Simulation summary

Calculations on Sc2In2AlN5 (R3m) with DFT (r2SCAN) yield a lowest optical phonon at the zone centre (negative if imaginary) of 85.96 cm⁻¹, a mean electronic relative permittivity of 7.638, a long-wavelength refractive index (mean over directions) of 2.764 and a birefringence (extraordinary less ordinary index) of -0.027. With r2SCAN+D3(BJ)-ATM, we obtain for Ag2ScF5 (Immm) (at 6 GPa) a lowest optical phonon at the zone centre (negative if imaginary) of 75.85 cm⁻¹, a mean electronic relative permittivity of 2.975 and a long-wavelength refractive index (mean over directions) of 1.725. Calculations on YAg5 (F-43m) with hybrid DFT (HSE06) yield a lowest optical phonon at the zone centre (negative if imaginary) of 41.45 cm⁻¹. With DFT (r2SCAN), we obtain for Zn2Hg2SeTe3 (P3m1) a lowest optical phonon at the zone centre (negative if imaginary) of 19.24 cm⁻¹. With DFT (r2SCAN), we obtain for SrHg2Ge2 (I4/mmm) (on the lattice of SrHg2In2) a lowest optical phonon at the zone centre (negative if imaginary) of -79.91 cm⁻¹. With MACE-MPA-0 (machine-learned potential), we obtain for Co2HfSi2 (I4/mmm) ([100]–[001] shear strain: +2.4%) a lowest optical phonon at the zone centre (negative if imaginary) of 97.88 cm⁻¹. Calculations on In4P3N (Cm) with SevenNet-0 (machine-learned potential) yield a lowest optical phonon at the zone centre (negative if imaginary) of 53.84 cm⁻¹. With hybrid DFT (HSE06), we obtain for Mg5S4Te (I-4m2) a lowest optical phonon at the zone centre (negative if imaginary) of 53.61 cm⁻¹. With hybrid DFT (HSE06), we obtain for BaMoAsO6 (P312) a lowest optical phonon at the zone centre (negative if imaginary) of 86.12 cm⁻¹. Calculations on Co2FeAl (Fm-3m) (-3.6% uniaxial strain along [001]) with DFT (r2SCAN) yield a lowest optical phonon at the zone centre (negative if imaginary) of 254.8 cm⁻¹. Calculations on Ag2ZnGeS2Se2 (Fmm2) with DFT (PBEsol) yield a lowest optical phonon at the zone centre (negative if imaginary) of 36.59 cm⁻¹. With MACE-MPA-0 (machine-learned potential), we obtain for beta-lead dioxide (P42/mnm) (uniaxial strain ε = -1.5% along [100]) a lowest optical phonon at the zone centre (negative if imaginary) of 64.54 cm⁻¹. With MACE-MPA-0 (machine-learned potential), we obtain for TiRh7 (Fm-3m) a lowest optical phonon at the zone centre (negative if imaginary) of 95.78 cm⁻¹. With DFT (r2SCAN), we obtain for GaAl2P3 (P31m) a lowest optical phonon at the zone centre (negative if imaginary) of 99.69 cm⁻¹, a mean lattice thermal conductivity at 300 K of 42.59 W/(m K), a lattice thermal conductivity across the c axis at 300 K of 44.25 W/(m K), a lattice thermal conductivity along the c axis at 300 K of 39.28 W/(m K) and a mean lattice thermal conductivity at 300 K with a single isotope of each element of 43.48 W/(m K). Calculations on InNbO4 (indium niobate) (F-43m) (fixed YNbO4 cell) with r2SCAN+D3(BJ) yield a lowest optical phonon at the zone centre (negative if imaginary) of 138.8 cm⁻¹, a mean electronic relative permittivity of 2.336, a long-wavelength refractive index (mean over directions) of 1.528 and a birefringence (extraordinary less ordinary index) of 0.000. With DFT (PBEsol), we obtain for BaCaZn2Ge2 (P-3m1) (fixed BaCaZn2Sn2 cell) (remark: doubtful: it relaxed to a cell whose proportions differ from the given one's by over 8%) a lowest optical phonon at the zone centre (negative if imaginary) of -35.57 cm⁻¹.